Computed values

## Al7InN8 (Cm, #8), As_{N} center, chemically ordered alloy, 2a site, 4 Al neighbors, mean bond length 1.94 Å
r²SCAN with HSE06 band edges results
remark: a further charge may be stable
minimum stable charge q_min: 0.00 e

## H-terminated Si(100)-(2×1), one H per surface dimer atom, dimethylbis(methylcyclopentadienyl)hafnium adsorbed, surface cell area 1.18 nm², p = 10 Pa
transition-state theory on HSE06-D3(BJ)//r²SCAN+rVV10 results
remark: not checked against measurements; crowded by its periodic images
log10 θ_eq of the intact molecule at 250 °C, neglecting reactions: -7.1

## α-quartz SiO2 (P3221), F on O's site next to a vacancy of Si, charge -1, C1 symmetry, local vibrational mode: the highest of 2, mainly a stretch of O-O, in a phonon gap
r²SCAN results
remark: its lab check passed, but had no case like this
Δω_harm (¹⁶O → ¹⁸O at the defect O): -18.6 cm⁻¹
harmonic mode shift Δν upon ¹⁸O labeling of one ¹⁶O site 1.48 Å away from the defect O: -23.6 cm⁻¹

## amorphous InGaZnO4 (cooled at 3 K/ps), O atom (bonded to 2 In and 1 Zn; to 2 In, 1 Ga and 1 Zn without the defect; 3.68 Å from the defect) at interstitial H (charge -1; as H on metal; nearest metals Zn at 1.7 Å, Ga at 1.8 Å, Ga at 3.0 Å, Zn at 3.3 Å and Ga at 3.3 Å)
r²SCAN results
remark: not checked against measurements; a learned potential made the glass; usually not the lowest form at this charge; includes a lasting rearrangement of the glass; without the cell's charged background, about 0.2 eV higher per unit of positive charge; with the core hole its sign may differ
O 1s BE shift (initial state only) vs. mean O BE of the defect-free film: -0.71 eV
O 1s BE shift (initial state only, same atom, defective minus pristine): -0.54 eV